Calculated properties

Calculations on the gas-phase reaction TiCl3(OiPr) → TiCl3(OH) + propene with r²SCAN-D4//PBE0-D3(BJ) (remark: not checked against measurements) yield an enthalpy of activation at 298 K (one step) of 188.3 kJ mol⁻¹.

With ωB97M-V//PBE0-D3(BJ) in PySCF, we obtain for the gas-phase reaction ReF6 + H2O → ReF5(OH) + HF (remark: not checked against measurements; spin-orbit coupling is treated only roughly; the barrier from the reactants' complex may be much higher) a one-step activation enthalpy at 298 K relative to the separated reactants of 62.3 kJ mol⁻¹.